Simulation summary

Crystal & Space group & Theory & Near-Fermi-level density of states (DOS, window half-width ≈ 0.4 eV) [states/eV per atom] \\
\hline
AlGa$_{5}$N$_{3}$Sb$_{3}$ & Pm & revPBE & 0.132 \\